{"formula": "Cu2CrSe4", "case": "Bi substituting for Cu in a sheet, 1 in 8", "xc": "SCAN+rVV10", "E_vac − EF [eV]": 5.29}
{"formula": "Ta3Nb4Co6", "sg": "R-3m", "case": "(10-11) surface, 4.2 Å film", "xc": "DFT-r2SCAN", "remark": "doubtful", "E_vac − EF [eV]": 4.06}
{"formula": "Cu₄Zn₅ (110) surface", "sg": "I4/mmm", "case": "11.2 Å thin film", "xc": "DFT-PBEsol", "E_vac − EF [eV]": 4.54}
{"formula": "PdTi₂Ge₂ (100) surface", "sg": "P4/mbm", "case": "12.8 Å thin film", "xc": "DFT-r2SCAN", "E_vac − EF [eV]": 3.70}
{"formula": "La2PdIn2", "sg": "C2/m", "case": "(110) surface, 11.2 Å film", "xc": "DFT-PBEsol", "E_vac − EF [eV]": 3.00}
{"formula": "PdCu₈ (100) surface", "sg": "I4/mmm", "case": "3.8 Å thin film", "xc": "DFT-r2SCAN", "remark": "doubtful: the k-mesh, or the interpolation on it, may be too coarse", "E_vac − EF [eV]": 4.42}
{"formula": "simple hexagonal graphite (carbon)", "case": "two-dimensional structure, 2-layer", "measured": "C (graphene): work function 4.5 eV (monolayer, neutral graphene)", "xc": "rev-vdW-DF2", "remark": "doubtful", "E_vac − EF [eV]": 4.43}
{"formula": "HfTa₃C₂As₂ (112̄0) surface", "sg": "P3m1", "case": "5.0 Å thin film", "xc": "r2SCAN+SOC", "E_vac − EF [eV]": 4.23}
{"formula": "Fe₃As (111) surface", "sg": "Pm3̄m", "case": "6.2 Å thin film", "xc": "DFT-PBEsol", "E_vac − EF [eV]": 4.56}
{"formula": "MgZrRh (100) surface", "sg": "Pnma", "case": "11.1 Å thin film", "xc": "r2SCAN+SOC", "E_vac − EF [eV]": 3.70}
{"formula": "V₅Se₄ (101) surface", "sg": "I4/m", "case": "9.2 Å thin film", "xc": "r2SCAN+SOC", "remark": "doubtful: the cells may differ in a second way, such as a distortion that only some of them made, so their differences needn't come from the stated change", "E_vac − EF [eV]": 4.33}
{"formula": "ZrSbSe", "sg": "Immm", "case": "(100) surface, 9.4 Å film", "xc": "DFT-HSE06", "E_vac − EF [eV]": 4.01}
{"formula": "Ta₃Cr", "case": "(110) slab, thickness ≈ 9 Å, Mo substituted for the outermost Cr", "xc": "optPBE-vdW", "E_vac − EF [eV]": 4.83}
{"formula": "Ti₃Ir (110) surface", "sg": "Fm3̄m", "case": "6.6 Å thin film", "xc": "rev-vdW-DF2", "E_vac − EF [eV]": 4.36}
{"formula": "Y₃Cu₂Zn₄ (110) surface", "sg": "C2/m", "case": "7.9 Å thin film", "xc": "DFT-PBEsol", "E_vac − EF [eV]": 3.69}
{"formula": "Ba2TiMnSe6", "sg": "P-3m1", "case": "(10-10) surface, 18.0 Å film", "xc": "DFT-PBEsol", "remark": "not the ground state", "E_vac − EF [eV]": 4.07}
{"formula": "Al₂C (101̄0) surface", "sg": "P6₃/mmc", "case": "13.5 Å thin film", "xc": "vdW-DF-C09", "remark": "doubtful", "E_vac − EF [eV]": 3.37}
{"formula": "PtSbSe (001) surface", "sg": "P2₁3", "case": "6.3 Å thin film", "xc": "SOGGA", "E_vac − EF [eV]": 4.64}
{"formula": "Mn₅Fe (010) surface", "sg": "Cmmm", "case": "10.6 Å thin film", "xc": "DFT-PBEsol", "remark": "doubtful", "E_vac − EF [eV]": 4.85}
{"formula": "MnPtCuAl (110) surface", "sg": "F4̄3m", "case": "10.6 Å thin film", "xc": "DFT (LDA)", "E_vac − EF [eV]": 4.89}
{"formula": "MgSc₂Fe (110) surface", "sg": "P4/mmm", "case": "4.4 Å thin film", "xc": "DFT-r2SCAN", "E_vac − EF [eV]": 3.37}
{"formula": "Mg3Sc3CuGe2", "sg": "P-62m", "case": "(10-10) surface, 18.1 Å film", "xc": "DFT-PBEsol", "E_vac − EF [eV]": 3.31}
{"formula": "Ir₅Pt (010) surface", "sg": "Cmmm", "case": "11.6 Å thin film", "xc": "vdW-DF-cx", "E_vac − EF [eV]": 5.23}
{"formula": "HfTaC₂ (100) surface", "sg": "P4/nmm", "case": "6.4 Å thin film", "xc": "HSE12s", "E_vac − EF [eV]": 3.76}